{"compound": "N sitting interstitially at the (101) twin boundary in TiSi₂ (C54 structure)", "system": "one solute atom per 0.80 nm², with a the shortest axis and c the longest", "method": "r2SCAN", "remark": "not checked against measurements", "lowest segregation energy relative to an interstitial site in bulk TiSi₂ (negative = favored) [eV]": -0.46}
{"compound": "interstitial H at the coincidence interface of C54 TiSi2(001) with Si-terminated 3C-SiC(111)", "system": "one solute atom per 0.59 nm², matched at 3:7 surface cells, rotated by 10.7°, SiC strained by 1.6% and 1%, with a the shortest axis and c the longest", "method": "PBEsol", "remark": "not checked against measurements; an idealized interface, with no sites tried inside the SiC", "lowest segregation energy relative to an interstitial site in bulk TiSi₂ (negative = favored) [eV]": -0.29}